According to r²SCAN, NbMoN2 (Imm2) (biaxially strained by +3% in the (001) plane, cell otherwise fixed) (remark: doubtful) has a strain energy of 47.67 meV/atom. According to PW91, hexagonal lanthanum(III) oxide (biaxial ε_∥ = +3%, (0001) plane) has a strain energy of 19.67 meV/atom and an average of the two in-plane principal stresses (tension taken as positive) of 5.911 GPa. At the r²SCAN level, ZnHgSSe (Pmm2) (biaxial ε_∥ = +1.5%, (001) plane) shows a strain energy of 2.021 meV/atom and an average of the two in-plane principal stresses (tension taken as positive) of 0.915 GPa. According to LDA, wurtzite SiGe (P63mc) (+2.4% biaxial strain in the (0001) plane) has a strain energy of 15.22 meV/atom and an average of the two in-plane principal stresses (tension taken as positive) of 4.723 GPa.